When Al2AsP (space group Cm) is calculated with PBE0@PBE, the calculated lowest direct bandgap is 3.129 eV.
We ran GGA-PBEsol on B2NP (space group R3m) (remark: doubtful: the gap is so narrow that the bands may be crossed or inverted) and found that its calculated lowest direct bandgap is 1.347 eV.